formula  system  expt.  theory  calculated band gap [eV]
L12 Cu₃Au(311) slab  5.6 Å thin film  bulk Cu3Au (Pm-3m): band gap 0 eV (a metal, no gap)  DFT-LDA  0.00